Calculations on the reaction O-H* + SiMe3(NC4H8) → O-SiMe3* + pyrrolidine (first ligand exchange) on hydroxylated α-cristobalite SiO₂(101) with 4.9 single silanols per nm² (1.63 nm² supercell) with r2SCAN+rVV10 (remark: this method missed its lab check on barriers; a higher saddle may lie on the way; a lower path may exist) yield an activation energy with respect to the adsorbed reactant of 0.50 eV and an apparent activation energy (TS relative to the separated reactants) of -0.59 eV.

Calculations on the reaction Ge2H6 → GeH2(GeH3)* + H* on clean p(2×2)-reconstructed Si(100) surface with asymmetric dimers (surface cell area 1.18 nm²) with HSE06-D3(BJ)//r2SCAN+rVV10 (remark: r2SCAN+rVV10 missed its lab check on barriers; a lower path may exist) yield an energy barrier with respect to the adsorbed state of 0.28 eV and an apparent barrier (transition state vs. separated reactants) of -0.64 eV.